Simulation summary

H-terminated InN(0001), reaction SiH2(g) + H* → SiH3* (insertion in a surface bond) at a surface In atom, H on three top atoms in four, 1.30 nm² cell
functional: RPBE//r²SCAN+rVV10
remark: not checked against measurements; a structure isn't fully relaxed
adsorption energy before reaction, E(adsorbed) − E(separated): -1.50 eV
energy of reaction from isolated reactants to product, at the best site identified: -2.60 eV

amorphous oxide of In and Zn in the atomic ratio 1:5, Zn atom (with a share of the trapped electrons; neighbours O at 2.01, 2.07 and 2.09 Å; nearest metal Zn at 2.61 Å; 1.6 Å from the defect) at an O vacancy (charge 0; the missing O was bonded to 4 Zn; nearest metals Zn at 1.6 Å, Zn at 1.7 Å, Zn at 1.8 Å, Zn at 2.0 Å and Zn at 3.4 Å)
functional: r2SCAN meta-GGA
remark: not checked against measurements; a learned potential made the glass; with the core hole its sign may differ
initial-state ΔBE(Zn 1s) vs. the Zn mean in the defect-free film: 0.85 eV
initial-state ΔBE(Zn 1s) vs. the same atom without the defect: 0.96 eV